r2SCAN meta-GGA run on Zn₈S₇Se (P3m1, no. 156), chlorine on the sulfur site (Cl_S) (site 2 of 7), 14.3% Cl-doped (remark: doubtful) finished: net spin magnetisation per cell = 0.225 μ_B, max. atomic spin moment m_s = 0.072 μ_B